| Formula | Space group | Case | Method | Remark | Result |
|---|---|---|---|---|---|
| AlRu2Sc2 | Immm, No. 71 | in the unit cell of Sc2Co2Al | DFT (PBEsol) | - | mean distance to the nearest neighbour 2.483 Å; mean distance from the Ru site to its 10 nearest neighbours 2.635 Å |
| KIn4I5 | I4/m | - | DFT (PBEsol) | - | static permittivity 20.3 |
| 2H-AgAlO2 | - | - | DFT (PBEsol) | doubtful | hole mass (harmonic mean over directions) 3.197 m_e |
| pyrite-type N2Si | - | +1.5% [110] uniaxial strain, lateral dimensions fixed | DFT (PBEsol) | - | static permittivity 11.4 |
| Hf4S2Se5Te | P3m1 | - | rVV10 | - | bulk modulus 36 GPa |
| K5PS | P4/mmm, No. 123 | - | PBEsol+D3 | - | volume 30.4 Å³ per atom |
| BaN2V | P4/nmm, No. 129 | - | HSE06 hybrid DFT | without LO-TO splitting | top optical phonon 783 cm⁻¹ |
| A15 Nb3Te | - | - | r2SCAN meta-GGA | - | volume 18.3 Å³ per atom |
| Al5N2As3 | I-4m2 | - | r2SCAN meta-GGA | - | mean electron mass 0.35 electron masses |
| Pb5Si3 | Amm2, No. 38 | - | DFT (PBEsol) | - | density of states within about 0.4 eV of the Fermi level 0.421 states/eV per atom; highest zone-centre vibration of the computed cell 445.8 cm⁻¹ |
| Al2PAs | P3m1 | at 1 GPa | r2SCAN meta-GGA | - | lattice constant a 3.917 Å; lattice constant c 6.441 Å; density 3.102 g/cm³; mean distance to the nearest neighbour 2.386 Å; shortest distance from Al to its first shell of neighbours 2.370 Å; longest distance from Al to its first shell of neighbours 2.452 Å |
| CMoN3Ti3 | R3m, No. 160 | - | optPBE-vdW | doubtful: it includes the strain energy of another functional's geometry | energy of formation -1.33 eV per atom |